First-principles data

* C$_{3}$H$_{4}$KN$_{9}$O$_{3}$ in P$\bar{1}$: r2SCAN+rVV10 formation energy -0.15 eV/atom